Simulation summary

According to r2SCAN and r2SCAN+rVV10, BiCuP2Se6 (R-3) has a static dielectric constant of 15.0.